Calculated properties

## reaction CH3C(C)CH3* + O* → CH3C(C)CH2* + OH* on the Mo(110) surface
r2SCAN+rVV10//rev-vdW-DF2 results
remark: the same calculation in rev-vdW-DF2 missed its lab check
barrier height from the separately adsorbed reactants: 1.26 eV

## reaction of adsorbed cyclo[C(CC)CCHCHCHCH] with adsorbed O to adsorbed cyclo[C(CC)CCCHCHCH] and OH on Ru(10-15)
RPBE//rev-vdW-DF2 results
barrier height from the separately adsorbed reactants: 1.94 eV

## the reaction IrCl* + H* → Ir* + HCl* on Al/Ir-terminated IrAl(110)
RPBE//rev-vdW-DF2 results
barrier height from the separately adsorbed reactants: 1.87 eV

## reaction Ir(C2H5)F5* + H* → IrF5* + C2H6* on the Ir(111) surface
rev-vdW-DF2 results
remark: this method missed its lab check; the saddle is only one stage's, and another may be higher; DFT didn't follow the whole path; further bonds break past the saddle
barrier height from the separately adsorbed reactants: 1.08 eV

## reaction Co(EtCp)* + H* → Co* + EtCpH* on Al/Co-terminated CoAl(110), EtCpH: 1-ethylcyclopentadiene
RPBE//rev-vdW-DF2 results
remark: the saddle is only one stage's, and another may be higher; DFT didn't follow the whole path
barrier height from the separately adsorbed reactants: 2.39 eV

## reaction HCl* + O* → OH* + Cl* on Si-terminated C49-TiSi2(021) (axes a < c < b)
RPBE//rev-vdW-DF2 results
barrier height from the separately adsorbed reactants: 0.08 eV

## Rh(CH2CHCH2)* + H* → Rh* + CH3CHCH2* on RhAl(110) (mixed Al/Rh termination)
r2SCAN+rVV10//rev-vdW-DF2 results
remark: the same calculation in rev-vdW-DF2 missed its lab check; the saddle is only one stage's, and another may be higher; DFT didn't follow the whole path
barrier height from the separately adsorbed reactants: 0.78 eV

## reaction RhCl(CO)2* + O* → RhCl(CO)* + CO2* on the Rh(211) surface
optB88-vdW//rev-vdW-DF2 results
remark: the same calculation in rev-vdW-DF2 missed its lab check; the saddle is only one stage's, and another may be higher; DFT didn't follow the whole path
barrier height from the separately adsorbed reactants: 1.16 eV